DFT (PBEsol) run on CaCd3O2S2 (space group Pmm2) (remark: doubtful: the cell and its end members may not have kept one structure) finished: energy of mixing from Ca2OS and Cd2OS in the Pmmn structure = -42.23 meV/atom